Computed values

Formula  Symmetry  Functional  ΔE_mix vs. Pm In4PAs3 and Pm Al4PAs3 [meV atom⁻¹]
Al2In2PAs3  No. 6  RPBE  15.50